Computed values

TiV3O8 (P1, #1) was studied in r²SCAN+U, where its formation energy from the elements equals -2.65 eV atom⁻¹.

NaAcBe2H8 (P-3, #147) was studied in DFT-r2SCAN, where its formation energy from the elements equals -0.38 eV atom⁻¹.

ordered Zr0.5Ti0.5As (P6_3mc, #186) was studied in DFT-r2SCAN, where its formation energy from the elements equals -1.19 eV atom⁻¹.

SrMg2Ag2Sn2 (R-3m, #166) was studied in DFT-r2SCAN, where its formation energy from the elements equals -0.39 eV atom⁻¹.

Within r²SCAN+rVV10, SbSBr (Pnma, #62) is found to have a formation energy from the elements of -0.52 eV atom⁻¹.

ScInTeO6 (P-31c, #163) was studied in DFT-r2SCAN, where its formation energy from the elements equals -2.07 eV atom⁻¹.

Within r²SCAN+U, CrGeVO6 (P4_2nm, #102) is found to have a formation energy from the elements of -2.16 eV atom⁻¹.

Within r²SCAN+rVV10, C19H11Cl2F3N4O (Cc, #9) is found to have a formation energy from the elements of -0.20 eV atom⁻¹.

Within DFT-r2SCAN, HfRhP (P2_1/m, #11) is found to have a formation energy from the elements of -1.30 eV atom⁻¹.

Na4Y3VO8 (C2/m, #12) was studied in r²SCAN+U, where its formation energy from the elements equals -2.87 eV atom⁻¹.

Within DFT-r2SCAN, Mg8Pt2Cu (C2/m) is found to have a formation energy from the elements of -0.43 eV atom⁻¹.

Within DFT-r2SCAN, Ba5Pd2Ag (I4/mcm, #140) is found to have a formation energy from the elements of -0.38 eV atom⁻¹.

Within r²SCAN+rVV10, K3InCl6 (P2_1/c, #14) is found to have a formation energy from the elements of -2.02 eV atom⁻¹.

Within DFT-r2SCAN, ordered Ta0.75Nb0.25 (P4/mmm, #123) is found to have a formation energy from the elements of 0.00 eV atom⁻¹.

BiMgNi2O6 (R3, #146) was studied in r²SCAN+U, where its formation energy from the elements equals -1.45 eV atom⁻¹.

Within DFT-r2SCAN, LaMgAg2Al (I-4m2, #119) is found to have a formation energy from the elements of -0.28 eV atom⁻¹.

CO2 (Pa-3) was studied in r²SCAN+rVV10, where its formation energy from the elements equals -1.38 eV atom⁻¹.

Gd4Zn5Ge6 (Cmc2_1, #36) was studied in DFT-r2SCAN, where its formation energy from the elements equals -0.62 eV atom⁻¹.

Within r²SCAN+rVV10, Ge(IO3)4 (P-1) is found to have a formation energy from the elements of -0.55 eV atom⁻¹.

Within DFT-r2SCAN, MgTiCu4 (P4/mmm, #123) is found to have a formation energy from the elements of -0.06 eV atom⁻¹.

Na4MgNp3N8 (R-3m, #166) was studied in DFT-r2SCAN, where its formation energy from the elements equals -0.97 eV atom⁻¹.

Zr6BI12 (R-3, #148) was studied in r²SCAN+rVV10, where its formation energy from the elements equals -1.13 eV atom⁻¹.

Within DFT-r2SCAN, AgCrSe2 (R-3m) is found to have a formation energy from the elements of -0.57 eV atom⁻¹.

Cs2KAsCl6 (Fm-3m, #225) was studied in r²SCAN+rVV10, where its formation energy from the elements equals -1.78 eV atom⁻¹.